Simulation summary

PET-OMAD-S (machine-learned potential) gives ScIn4N5 in Cm a formation energy of -0.3 eV per atom.

r2SCAN meta-GGA gives As-site Ge (GeAs) (site 1 of 4) in Ga7BAs4Sb4 in #1 (substituted fraction x = 1/8) a lattice constant a of 4.066 Å, a lattice constant b of 7.069 Å, a lattice constant c of 14.32 Å, a mean distance from the doped site to its 4 nearest neighbours of 2.407 Å and a change in volume per atom of -0.124 %.

Stillinger-Weber (force field) gives ordered Cd0.1Hg0.1Zn0.8Se0.6Te0.4 in #5 a transverse speed of sound in a polycrystal of 2.175 km/s and an elastic Debye temperature of 244.8 K.

GGA-PBEsol gives vanadium-site Ru (Ru(V)) in B-V2O5 in #15 (substituted fraction x = 1/8) a theoretical gap between filled and empty levels of 0.116 eV.

DFT-LDA gives a neutral vacancy on the Ti sublattice (VTi) in Ti2ZnSb3 in #115 (cell size N_atoms = 24) a density of states within about 0.4 eV of the Fermi level of 0.693 states/eV per atom.

HSE06 hybrid DFT gives the (001) surface of HfZr4C4 in I4/m (9.3 Å film) (remark: doubtful: it includes the strain energy of another functional's geometry) a surface energy of 1.8 J/m².

SCAN+rVV10 predicts that an atomically thin sheet of RhTeBr has an electron affinity of 5.3 eV.

HSE06 hybrid DFT predicts that the neutral Hf self-interstitial (Hf(i)) in Hf3C2Sb in #194 (supercell size: 36 atoms, reference: pure elements) (remark: doubtful: it includes the strain energy of another functional's geometry) has a formation energy of 4.8 eV.

r2SCAN meta-GGA predicts that Zr2ZnN in Cmcm has an elastic Debye temperature of 488.4 K.

r2SCAN meta-GGA predicts that La4Sn3PbO4 in #107 has a formation energy of -2.4 eV per atom.

r2SCAN meta-GGA gives F substituting for O (site 3 of 6) in Sc2ZnVO6 in P1 (1 in 18) a net spin moment of the cell of 4 μB and a largest spin moment on one atom of 1.523 μB.

TASK predicts that SrGa2Al(001) surface in #62 (d_slab = 17.2 Å) has a work function of 3.2 eV.